C6H6N10O10 (P21/c); r²SCAN+rVV10 shifted to the HSE06 gap; direct optical absorption onset E_onset at 1 μm⁻¹ 2.90 eV; theoretical excess of the optical onset over the energy gap 0.02 eV; direct optical absorption onset E_onset at 10 μm⁻¹ 2.97 eV; α at 589 nm (direct transitions only) 0.00 per μm; maximum theoretical PV efficiency for a 0.5-micrometer-thick absorber (direct absorption only) 5.6 %
trigonal Hf3TiSb2As2 (P3m1, trigonal); r²SCAN; ⟨V_Bader⟩(Hf) 14.9 Å³; ⟨V_Bader⟩(Ti) 11.2 Å³; ⟨V_Bader⟩(Sb) 30.9 Å³; ⟨V_Bader⟩(As) 25.3 Å³
monoclinic Ag7SeS3 (Cm, monoclinic); r²SCAN; ⟨V_Bader⟩(Ag) 19.6 Å³; ⟨V_Bader⟩(Se) 25.2 Å³; ⟨V_Bader⟩(S) 21.6 Å³
triclinic Li3Zr4F19 (P-1, triclinic); r²SCAN; elastic shear modulus 25.8 GPa; elastic modulus 63.0 GPa; negative ratio of transverse to axial strain 0.22; crystallographic density Dx 3.61 g cm⁻³; K 36.1 GPa; universal anisotropy index A^U 1.2
BaPbTc2O8 (C2/m); HSE; theoretical minimum direct band gap 1.19 eV
orthorhombic Ca3InAl (Cmcm, orthorhombic); r²SCAN; C44 30.2 GPa; C55 11.7 GPa; C66 30.0 GPa
tetragonal Ta5AlSi2 (I4/mcm, tetragonal); r²SCAN; optical absorption per unit volume of a small spherical particle in water between 400 and 700 nm 13 μm²/μm³; optical absorption per unit volume of a small spherical particle in water between 700 and 1350 nm 4.7 μm²/μm³
monoclinic Yb2PdWO6 (C2/m, monoclinic); r²SCAN+U; bare plasma frequency ωpl 0.36 eV; RMS Fermi velocity 0.22 ×10⁵ m/s; ρλ 94.4 ×10⁻¹⁶ Ω m²; ωp,min 0.20 eV; max. plasma freq. 0.42 eV; ρλ along the most favorable axis 64.7 ×10⁻¹⁶ Ω m²